Computed values

amorphous In-Zn oxide (In:Zn = 5:1), In atom (bonded to 5 O; 3.62 Å from the defect) at an O vacancy (charge +2; the missing O was bonded to 1 In and 2 Zn; nearest metals In at 2.4 Å, Zn at 2.4 Å, Zn at 2.7 Å, In at 3.6 Å and In at 3.7 Å) | HSE06 on r2SCAN geometries (remark: such values missed their lab check, which had only other elements; a learned potential made the glass) | ¹¹⁵In nuclear quadrupole coupling constant (C_Q) -64 MHz
beta-Ga2O3, interstitial As atom (As_{i}), μi = μi(pure element) for every species | HSE (remark: a lower state may be missing; an unsure finite-size correction; not checked against measurements) | E_f(q = +5, EF = E_VBM) -7.22 eV